Task: estimate the MACE-MPA-0 (machine-learned potential) result for CuPtNiAl3 [P4mm].
Answer: volume 13 Å³ per atom

Task: estimate the BLYP result for YAl3O6 [R3, #146] (under uniaxial strain of +1.5% in the [0001] direction).
Answer: volume 10 Å³ per atom

Task: estimate the PET-OMat-S (machine-learned potential) result for NaBiSTe [R3m, #160].
Answer: volume 29 Å³ per atom

Q: What does GGA-PBEsol give for PdNiSn4 [P4/mmm]?
A: The volume is 21 Å³ per atom.

Q: What does PET-OMat-S (machine-learned potential) give for BaMg2Cu2 [I4/mmm, #139] (under uniaxial strain of +1.5% in the [001] direction)?
A: The volume is 24 Å³ per atom.

Task: estimate the PET-OMat-S (machine-learned potential) result for CaLaCoCu [C2, #5].
Answer: volume 23 Å³ per atom

Task: estimate the r²SCAN result for zinc-blende BeSe [F-43m, #216] ((110) in-plane biaxial strain of +1.6%).
Answer: volume 18 Å³ per atom

Task: estimate the r²SCAN result for Mg2CdZn3Te6 [P3m1, #156] ((0001) in-plane biaxial strain of +2.4%).
Answer: volume 32 Å³ per atom

Task: estimate the PET-MAD-S 1.6 (machine-learned potential) result for AlPS2Se2 [P1, #1].
Answer: volume 25 Å³ per atom

Task: estimate the r²SCAN result for GaAl3N4 [R3m] (-2% biaxial strain in the (0001) plane).
Answer: volume 10 Å³ per atom

Task: estimate the r²SCAN result for Sc2SiGeO7 [Cm] (-2.25% biaxial strain in the (001) plane).
Answer: volume 12 Å³ per atom

Q: What does BEEF-vdW give for ordered InGa0.5Al0.5Sb0.5As2.5 [Cm, #8] (under uniaxial strain of +3% in the [001] direction)?
A: The volume is 28 Å³ per atom.